Calculated properties

Calculations on a nearest-neighbor $\mathrm{Sr_{Hf}}$–$\mathrm{H_{i}}$ pair in monoclinic HfO$_2$ (No. 14) (charge -1, C1 symmetry, local vibrational mode: the highest of 2, mainly a stretch of O-H) with DFT-r2SCAN yield an isotope shift of the harmonic wavenumber (D in place of the defect's H) of -985.9 cm-1, a harmonic H/D wavenumber ratio (D in place of the defect's H) of 1.376 and an isotope shift of the harmonic wavenumber (¹⁸O in place of ¹⁶O at an O 0.97 Å from the defect's H) of -11.2 cm-1.
Calculations on copper cluster containing 3 atoms, supported on iridium(111) (not reacted with the substrate) with DFT-PBEsol (remark: the same calculation in r2SCAN+rVV10 missed its lab check) yield an energy of the heaped or upright form less the flat-lying form of 1.48 eV.
Calculations on gold solute at the Σ9 (114)[1$\bar{1}$0] coincidence-site-lattice symmetric tilt boundary in bcc molybdenum (Γ = 1/0.84 atoms/nm²) with DFT-PBEsol (remark: the same calculation in r2SCAN missed its lab check) yield a segregation energy from a substitutional site in bulk Mo (negative if bound) (most stable site) of -1.27 eV.
Calculations on polar orthorhombic (Pca21) Hf$_{0.5}$Zr$_{0.5}$O$_2$ with Ce on 12.5% of the cation sites ((001) thin film under +2% epitaxial strain, equal biaxial, one Hf$_{14}$Zr$_{14}$Ce$_4$O$_{64}$ SQS supercell, single-domain, Cartesian 1 along the longest lattice vector of the polar cell, 3 along +P with fluorite as the zero of polarization) with DFT-PBEsol (remark: not checked against measurements) yield a piezoelectric constant d33,f of a clamped film (along its normal) of -6.84 pm/V.
Calculations on the reaction SiH3* + H* → SiH2* + H2(g) (elimination from an adsorbed fragment; the group's H leaves with the other site's H, and its Si atom bonds to that site) at neighbouring atoms of two dimers in one row (Si-SiH3 and Si-H) on hydrogen-passivated (2×1) reconstruction of the silicon (001) surface, outside the reaction site (2.36 nm² simulation cell) with transition-state theory on RPBE//r2SCAN+rVV10 (remark: not checked against measurements) yield a log10 of the rate constant of crossing the barrier in s⁻¹ (400 °C) of -9.4, a log10 of the rate constant of crossing the barrier in s⁻¹ (600 °C) of -4.3, a log10 of the rate constant of crossing the barrier in s⁻¹ (800 °C) of -1.1 and a log10 of the rate constant of crossing the barrier in s⁻¹ (1000 °C) of 1.1.
Calculations on TiCl4 adsorbed on Si-terminated TiSi(210) (axes b < c < a) with rev-vdW-DF2 (remark: this method missed its lab check on binding energies) yield a harmonic free energy of adsorption at 10 Pa (200 °C) of -1.06 eV, a harmonic free energy of adsorption at 10 Pa (300 °C) of -0.79 eV and a harmonic free energy of adsorption at 10 Pa (400 °C) of -0.52 eV.
With PBE0-D3(BJ), we obtain for the gas-phase reaction TaF2(OH)3 → TaF(OH)3 + F a Ta-F distance to the leaving ligand in the reactant of 1.918 Å, a total Wiberg-Mayer bond order to the leaving ligand of 0.70, a relaxed force constant of the bond that breaks of 341 N/m, a Bader charge on the leaving ligand in the reactant of -0.73 e and an electronic dissociation energy to unrelaxed fragments of 696 kJ/mol.
With DFT-r2SCAN, we obtain for an O atom (bonded to 2 In and 1 Ga; 3.04 Å from the defect) at an O vacancy (charge 0; the missing O was bonded to 2 In and 1 Ga; nearest metals In at 1.7 Å, In at 1.7 Å, Ga at 2.6 Å, Ga at 3.1 Å and Ga at 3.3 Å) in amorphous In-Ga-O with In:Ga = 2:1 (remark: such values missed their lab check; a learned potential made the glass; it may ionize in a larger cell) a quadrupole coupling C_Q of ¹⁷O of 4.41 MHz and a field-gradient asymmetry η of 0.30.
With ωB97M-V//ωB97X-D3(BJ), we obtain for the IrH$_2$ + Cl⁻ channel of DEA to gaseous IrH$_2$Cl (remark: not checked against measurements) a thermochemical threshold energy at 0 K of -0.17 eV.
With r2SCAN+rVV10//rev-vdW-DF2, we obtain for CH$_2$CHCH$_2$* → CH$_2$CHCH* + H* on Si-precovered Co/Si-terminated CoSi(100) (13.7 Si/nm²) (periodic surface cell of 1.17 square nanometres) (remark: the same calculation in rev-vdW-DF2 missed its lab check on clean surfaces' barriers; the surface itself rearranges; the barrier may be far too high, as the path may not begin at the reactant's lowest pose; the slab's lower magnetic state isn't used) a reverse activation barrier from the separately adsorbed products of 1.73 eV.
With HSE06 ΔSCF on r2SCAN geometries, we obtain for an O atom (neighbours In at 2.01 Å (which has 5 O), In at 2.09 Å (6 O), In at 2.11 Å (6 O)) in low-density amorphous InGaZnO$_4$ (4.75 g/cm³) (quenched structure 6, no defects) (remark: not checked against measurements; a learned potential made the glass) a core-level O 1s binding-energy shift (relative to its element's mean in the defect-free film) of -0.11 eV.
With transition-state theory with Eckart tunneling on ωB97M-V//ωB97X-D3(BJ), we obtain for CuI + Si$_2$H$_6$ → Cu(SiH$_3$) + SiH$_3$I (silylation, gas phase) (remark: not checked against measurements; overstated, as the saddle lies below the reactants) a log10 of the reaction probability per collision (100 °C, high-pressure limit) of -4.5, a log10 of the reaction probability per collision (200 °C, high-pressure limit) of -4.3, a log10 of the reaction probability per collision (300 °C, high-pressure limit) of -4.2 and a log10 of the reaction probability per collision (400 °C, high-pressure limit) of -4.2.
Calculations on an ordered monolayer of the amine C6H7N (R-NH2 → RNH2*, R = phenyl) on bare Cu(111) (3.64 molecules per nm², 1 per cell) with rev-vdW-DF2 (remark: not checked against measurements) yield a reaction energy per molecule (from the uncoated surface and the gas, negative if favourable) of -0.86 eV, a reaction energy per area (from the uncoated surface and the gas, negative if favourable) of -3.1 eV/nm² and a work function of the uncoated surface of 5.07 eV.
Calculations on the reaction SiHF3* → SiHF2* + F* on Rh(111) with harmonic transition-state theory on RPBE//rev-vdW-DF2 (remark: it probably has a faster way to split; DFT didn't follow the whole path) yield a log10 of the backward rate constant in s⁻¹ (300 °C, per site at unit coverages) of 10.8 and a log10 of the reaction probability per collision from the gas (300 °C) of -15.2.
With ωB97M-V/SMD//B3LYP-D4 with 12 explicit outer waters, we obtain for the ionic dissociation of C$_4$H$_5$NO$_2$ in liquid H2O yielding C$_4$H$_4$NO$_2$⁻ + H⁺ (ligand, in any protonation state: succinimidate) (remark: the method's mean absolute error on like measurements is 1.1 log units; a structure keeps a stray imaginary mode) a pKa at 25 °C of 9.1 and a standard Gibbs energy of reaction at 25 °C of 52.2 kJ/mol.
Calculations on the $\mathrm{F_{C}}$ defect in 4H-SiC (No. 186) (4H polytype, charge +3, on the C site with 4 Si at 1.88 to 1.90 Å, atom: Si with 3 C at 1.82 to 1.83 Å and 1 F at 1.88 Å, 1.9 Å from the defect) with r2SCAN ΔSCF (remark: such values missed their lab check; the frozen core may make Si's shifts 10 to 20% too large) yield a core-level Si 2p binding-energy shift (relative to the same site in the perfect crystal) of 2.26 eV, a core-level Si 2p binding-energy shift (relative to the mean over Si's sites in the perfect crystal) of 2.24 eV, an initial-state part of the Si 2p shift (relative to the same site in the perfect crystal) of 2.15 eV and a final-state (screening) part of the Si 2p shift (relative to the same site in the perfect crystal) of 0.11 eV.
With PBE0-D3(BJ)//ωB97X-D3(BJ), we obtain for the gas-phase ion-pair formation e⁻ + ZnH(OMe) → Zn(OMe)⁺ + H⁻ + e⁻ (remark: not checked against measurements) a thermochemical threshold energy at 0 K of 11.13 eV.
Calculations on gaseous FeH2(CO) (name: carbonyldihydridoiron) with ωB97M-V//ωB97X-D3(BJ) yield a Fe 3d share of the extra electron's orbital in the relaxed anion of 46 %, a C 2p share of the extra electron's orbital in the relaxed anion of 26 %, a O 2p share of the extra electron's orbital in the relaxed anion of 14 %, a H 1s share of the extra electron's orbital in the relaxed anion of 10 %, a share of the extra electron's orbital in the relaxed anion that lies outside the free atoms' occupied shells of 4 % and a root-mean-square radius of the extra electron's orbital in the relaxed anion of 1.6 Å.
Calculations on a nearest-neighbor $\mathrm{Mg_{Al}}$–$\mathrm{V_{O}}$ pair in α-Al$_2$O$_3$ (No. 167) (charge 0, spin 1/2, about C1 symmetry, nucleus: Al with 5 O at 1.84 to 1.96 Å, with the most spin) with DFT-HSE06 (remark: the isotropic part lacks core polarization) yield an isotropic ²⁷Al hyperfine coupling a of 197 MHz and an axial ²⁷Al hyperfine coupling b (A∥ = a + 2b) of 16.3 MHz.
Calculations on the gas-phase EI fragmentation pathway Si(NCO)$_2$ + e⁻ → [Si(NCO)]⁺ + NCO + 2e⁻ with CCSD(T)//ωB97X-D3(BJ) (remark: not checked against measurements) yield a thermochemical threshold energy at 0 K of 11.66 eV.
Calculations on a Ge dangling bond (backed by three O) with added H near the interface of nitrided GeO2 on Ge(001) (5.1 Å into the amorphous GeO2 from interface 1) with DFT-HSE06 (remark: one site in one model) yield a net spin moment (charge state 0) of 0.00 μB.
With rev-vdW-DF2//r2SCAN+rVV10, we obtain for the reaction N-H* + Hf(MeCp)2Me(OMe) → N-Hf(MeCp)2(OMe)* + CH4 (Hf(MeCp)2Me(OMe) = methoxo(methyl)bis(methylcyclopentadienyl)hafnium) at a full inhibitor layer of acetylacetone (enol) (bound by Hacac + NH2* → C5H7O2* + NH3; 3.4 per nm²), less one molecule per cell, on amorphous Si$_3$N$_4$ surface with 4.3 NH$_2$ nm⁻² and 4.3 NH nm⁻² (1.16 nm² periodic slab model) (remark: not checked against measurements; its edge-sharing tetrahedra may be unusually reactive; one patch of a glass that a learned potential made; the separated products may be too high; the slab has a lower form) a reaction energy (from the separated reactants to the separated products) of 0.02 eV.
With DFT-r2SCAN, we obtain for Rh_Al at the Σ3 (112)[1$\bar{1}$0] STGB in CsCl-type RhAl (substituting on the most compressed Al site, one antisite atom per 0.87 nm²) (remark: not checked against measurements) a segregation energy from a substitutional site in bulk RhAl (negative if bound) of 0.02 eV.
Calculations on MoOF4 adsorbed on a full inhibitor layer of bis(dimethylamino)dimethylsilane (bound by SiMe2(NMe2)2 → SiC4H12N* + C2H6N*; 1.1 per nm²) on bare TiN(100) slab (1.78 nm² periodic slab model) with transition-state theory on optB88-vdW//r2SCAN+rVV10 (remark: not checked against measurements; its electronic state is in doubt; with estimated vibrations) yield a Arrhenius activation energy of molecular desorption (400 °C) of 4.44 eV, a log10 of the rate constant of molecular desorption in s⁻¹ (250 °C) of -24.5, a log10 of the rate constant of molecular desorption in s⁻¹ (400 °C) of -14.9 and a log10 of the rate constant of molecular desorption in s⁻¹ (550 °C) of -8.8.
Calculations on an In atom (bonded to 6 O; 2.95 Å from the defect) at interstitial H (charge +1; as a hydroxyl; nearest metals In at 2.5 Å, In at 2.6 Å, In at 2.9 Å, In at 3.1 Å and In at 3.3 Å) in amorphous In2O3 with LAK on r2SCAN geometries (remark: such values missed their lab check, which had only other elements; a learned potential made the glass; the structure isn't a minimum in HSE06) yield a quadrupole coupling C_Q of ¹¹⁵In of -140 MHz.
Calculations on the $\mathrm{Na_{i}}$ defect in zinc-blende BP (No. 216) with r2SCAN with HSE06 band edges (remark: a lower state may be missing) yield a highest stable charge of 1 e and a lowest stable charge of 0.00 e.
Calculations on the reaction Mo(N(CH3)2)* + H* → Mo* + HN(CH3)2* on Si-terminated hexagonal MoSi2(10-11) with optB88-vdW//rev-vdW-DF2 (remark: the same calculation in rev-vdW-DF2 missed its lab check; the saddle is only one stage's, and another may be higher; DFT didn't follow the whole path) yield an activation barrier from the separately adsorbed reactants of 1.71 eV.
With rev-vdW-DF2//r2SCAN+rVV10, we obtain for the reaction SiH2Cl* → SiHCl* + H* (decomposition of an adsorbed fragment; the group's H moves to a surface Si atom that is three or more bonds from its site, and its Si atom bonds to a surface Si atom that is two bonds from its site) at the two atoms of one dimer (Si-SiH2Cl and Si-Cl) on otherwise bare Si(001)-(2×1) with one Ge atom immediately beneath the site (2.36 nm² simulation cell) (remark: r2SCAN+rVV10 missed its lab check on barriers; a bare dimer is flat rather than buckled in some state; a lower path may exist; a spin crossing wasn't calculated; its electronic state is in doubt) an activation barrier of 1.05 eV and a reverse barrier of 1.45 eV.
With r2SCAN+rVV10, we obtain for the band of the O-H stretch of OH bonded to three Mg (4 modes per cell) at the reacting site before the step O-H* + SiMe3(NMe2) → O-SiMe3* + HNMe2 on hydroxylated MgO(111), with 13.1 bridging OH per nm² (slab model with a cell area of 0.9 nm²) a mean length of the stretching bonds of 0.954 Å and a Cartesian force constant between the bond's two atoms (along the bond) of 52.6 eV/Å².
With binary-encounter-Bethe (BEB) theory on Hartree-Fock orbitals with an ωB97M-V threshold, we obtain for gaseous GaCl3(NHMe2) (name: trichloro(dimethylamine)gallium) (remark: not checked against measurements) a peak total electron-impact ionization cross section of 19.0 Å² and an electron energy at the peak of the ionization cross section of 76 eV.
Calculations on the gas-phase dissociation ZnCl(NEt2) → Zn(NEt2) + Cl with r2SCAN-D4//ωB97X-D3(BJ) (remark: not checked against measurements) yield a bond dissociation energy at 0 K of 4.63 eV.
Calculations on the reaction FeI$_2$(CO)$_3$(g) → FeI(CO)$_3$(g) + I(g) with ωB97M-V//ωB97X-D3(BJ) (remark: not checked against measurements; a ground state's spin is unsure) yield a bond dissociation energy at 0 K of 1.62 eV.